Calculated properties

| Formula | Symmetry | Case | Method | κL along a [W/(m K)] | LTC along the b-axis [W/(m K)] | c-axis lattice thermal conductivity [W/(m K)] |
|---|---|---|---|---|---|---|
| orthorhombic Na2BeSe2 | Ibam, orthorhombic | at 300 K | r²SCAN | 1.8 | 1.4 | 2.5 |